formula  symmetry  system  theory  remark  segregation energy per Pb atom from the bulk to the relaxed fracture surface (negative for an embrittler) [eV]  relative change in relaxed W<sub>sep</sub> vs. the pure crystal [%]
Ru  P6<sub>3</sub>/mmc  (0001) cleavage with Pb replacing Ru atoms at the fracture plane, 3.95 Pb atoms/nm² (1 per 4 primitive surface cells), charge-neutral supercell, cleaved between atomic layers 2.13 Å apart  PBEsol on rescaled r²SCAN geometries  the same calculation in r2SCAN missed its lab check; may be of another magnetic state  -3.57  -37.2